[MACE-MPA-0 (machine-learned potential)] CoZnO3 in R-3, rhombohedral, +0.5% uniaxial deformation along [0001]: energy relative to the unstrained cell = 0.130 meV/atom, uniaxial stress, positive in tension = 0.854 GPa
[SevenNet-0 (machine-learned potential)] W3Mo2Si10 in C2/m, monoclinic, +3% uniaxial deformation along [010]: energy relative to the unstrained cell = 5.795 meV/atom, uniaxial stress, positive in tension = 4.447 GPa
[WC] W3GeSi5 in Fmm2, orthorhombic, -2% uniaxial deformation along [001]: energy relative to the unstrained cell = 8.407 meV/atom, uniaxial stress, positive in tension = -10.39 GPa
[DFT (PBE)] cubic SrTiO3 in Pm-3m, +2.25% uniaxial strain along [111], other dimensions held: energy relative to the unstrained cell = 5.639 meV/atom, uniaxial stress, positive in tension = 6.749 GPa
[MACE-MPA-0 (machine-learned potential)] MnPd2 in Pnma, orthorhombic, (001) plane strained biaxially by +2%, remaining dimensions unchanged: energy relative to the unstrained cell = 11.63 meV/atom, mean in-plane stress, positive in tension = 5.742 GPa
[MEAM (force field)] MnNi4Co5 in P3m1, trigonal, +3% uniaxial deformation along [1-100]: energy relative to the unstrained cell = 7.005 meV/atom, uniaxial stress, positive in tension = 6.623 GPa
[PET-OMAD-S (machine-learned potential)] Cd5Hg3Te8 in Pm, monoclinic, biaxial ε∥ = -3%, (010) plane: energy relative to the unstrained cell = 9.828 meV/atom, mean in-plane stress, positive in tension = -1.415 GPa
[DFT (PBEsol)] In3GaO6 in R3, rhombohedral, (10-10) plane strained biaxially by +1.6%, remaining dimensions unchanged: energy relative to the unstrained cell = 6.393 meV/atom, mean in-plane stress, positive in tension = 5.632 GPa